Compound  Symmetry  System  Theory  Result
La₂ScPt₄Ga₃  P4̄m2, tetragonal  neutral vacancy on the platinum sublattice (site 3 of 3), 30-site supercell  HSE06  electronic density of states near the Fermi level (within about 0.4 eV) 0.551 states/eV per atom
Mg6InAl  P4/mmm  Mn substituting for Mg (next to 4 In and 8 Mg), 1 in 24  MS1  electronic density of states near the Fermi level (within about 0.4 eV) 0.416 states/eV per atom; spin polarisation near the Fermi level -4.75 %; largest atomic spin magnetic moment 4.018 Bohr magnetons
Zr₄Ag₃AuZn₈  Imm2, orthorhombic  -  HSEsol  electronic density of states near the Fermi level (within about 0.4 eV) 0.397 states/eV per atom
Ba₂CaMg₃  P4/mmm, tetragonal  substitutional lanthanum impurity at the calcium site, 1 of 4 replaced  PBEsol  electronic density of states near the Fermi level (within about 0.4 eV) 0.946 states/eV per atom